{"formula": "rhombohedral strontium magnesium sulfide SrMgS2", "sg": "R-3m, #166", "xc": "PBE", "cell length a [Å]": 3.995, "c [Å]": 19.55, "density [g cm⁻³]": 3.245, "mean NN distance [Å]": 2.766}
{"formula": "forsterite (Mg2SiO4)", "case": "under uniaxial strain of -4.5% in the [100] direction", "measured": "unstrained Mg2SiO4 (forsterite, olivine, Pnma): band gap 8.8 eV (approximate)", "xc": "LDA", "calculated smallest direct gap [eV]": 4.596}
{"formula": "trigonal copper bismuth sulfide CuBiS2", "sg": "P3m1, #156", "case": "pressure: 2 GPa", "xc": "PBEsol", "ΔV/V0 [%]": -3.228}
{"formula": "AlB2-type HfB2", "sg": "P6/mmm, #191", "measured": "bulk modulus 222 GPa", "xc": "PBE", "bulk modulus K [GPa]": 253}
{"formula": "tetragonal titanium tungsten telluride TiWTe8", "sg": "P422, #89", "case": "(001) in-plane biaxial strain of -2.4%", "xc": "MACE-MPA-0 (machine-learned potential)", "E(ε) − E(0) [meV atom⁻¹]": 11.20, "average in-plane normal stress (+ tensile, − compressive) [GPa]": -2.693}
{"formula": "tetragonal chromium oxide CrO2", "sg": "P42nm, #102", "measured": "CrO2 (tetragonal, P42/mnm): density 4.89 g/cm³ (298 K)", "xc": "PBE", "remark": "not the ground state", "density [g cm⁻³]": 4.857, "mean NN distance [Å]": 1.885, "cell length a [Å]": 4.467, "c [Å]": 2.878, "mean distance d_avg of the 6 nearest atoms from the Cr site [Å]": 1.910}
{"formula": "In4P2AsSb", "sg": "Cm", "xc": "vdW-DF", "calculated VBM–CBM gap [eV]": 0.0}
{"formula": "rhombohedral zirconium niobium nitride Zr2Nb3N5", "sg": "R-3m, #166", "case": "pressure: 20 GPa", "xc": "PBEsol", "atomic volume [A^3/atom]": 10}
{"formula": "rhombohedral calcium mercury bromide CaHgBr3", "sg": "R3c, #161", "xc": "PBEsol", "DOS within ~0.2 eV of EF [states/eV per atom]": 0.471}
{"formula": "InAl3O6", "sg": "R-3", "case": "on the lattice of GaAl3O6", "xc": "r2SCAN", "mean NN distance [Å]": 1.835, "mean distance d_avg of the 6 nearest atoms from the In site [Å]": 2.101}
{"formula": "monoclinic WAsI", "sg": "Pm, #6", "xc": "rev-vdW-DF2", "DOS within ~0.4 eV of EF [states/eV per atom]": 0.515}
{"formula": "cubic NaLaFeTaO6", "sg": "F-43m, #216", "case": "pressure: 6 GPa", "xc": "PBEsol", "DOS within ~0.2 eV of EF [states/eV per atom]": 0.364}
{"formula": "perovskite-type GdRh3B", "xc": "PBEsol", "DOS within ~0.2 eV of EF [states/eV per atom]": 0.690, "spin polarization P close to the Fermi level [%]": 0.09, "largest local spin magnetic moment μ_spin [μ_B]": 6.806}
{"formula": "tetragonal calcium cadmium oxide CaCdO2", "sg": "P4/mmm, #123", "case": "ε_biax = +3.6% in the (001) plane, all other strains zero", "xc": "PET-OMAD-S (machine-learned potential)", "lowest zone-center optical phonon frequency (negative if imaginary) [1/cm]": 110.7}
{"formula": "Ga2Se2Te", "sg": "R3m", "case": "on the lattice of Sb2Se2Te", "xc": "LDA", "remark": "doubtful", "DOS within ~0.2 eV of EF [states/eV per atom]": 0.395}
{"formula": "Ba2LuTaO6", "sg": "Fm-3m", "xc": "HSE06", "calculated VBM–CBM gap [eV]": 5.0}
{"formula": "monoclinic ScInSi2O7", "sg": "C2, #5", "case": "(001) in-plane biaxial strain of -1%", "xc": "SevenNet-l3i5 (machine-learned potential)", "atomic volume [A^3/atom]": 12}
{"formula": "orthorhombic SnHgSeTe", "sg": "Pmm2, #25", "case": "under uniaxial strain of -1% in the [001] direction", "xc": "WC", "DOS within ~0.2 eV of EF [states/eV per atom]": 0.210, "Fermi-surface average of vF [10⁵ m/s]": 6.686}
{"formula": "Re2VS4Se2", "case": "nanosheet", "xc": "PET-OMat-S (machine-learned potential)", "heat of formation [eV atom⁻¹]": -0.6}
{"formula": "trigonal ordered W0.5Mo0.5S1.5Se0.5", "sg": "P3m1, #156", "xc": "HSE06", "calculated VBM–CBM gap [eV]": 1.3}
{"formula": "tetragonal Fe", "sg": "I4/mmm, #139", "case": "(001) in-plane biaxial strain of +2.4%", "xc": "MACE-MPA-0 (machine-learned potential)", "highest zone-center phonon frequency of the computed cell [1/cm]": 110.5}
{"formula": "InB3O6", "sg": "C2", "xc": "PBE", "heat of formation [eV atom⁻¹]": -2.2}
{"formula": "VRuSb", "sg": "F-43m", "case": "on the lattice of NbRuSb", "xc": "PET-OMat-S+D3(BJ) (machine-learned potential)", "Voigt–Reuss–Hill shear modulus [GPa]": 35.27, "Hill-averaged Young's modulus [GPa]": 93.69, "C11 [GPa]": 151.1, "C12 [GPa]": 60.75, "C44 [GPa]": 29.86, "Poisson's ratio (Voigt–Reuss–Hill average)": 0.328}
{"formula": "cubic SnAsO3", "sg": "Fm-3m, #225", "xc": "PBEsol", "direction-averaged hole mass mh (harmonic mean) [m_e]": 0.882}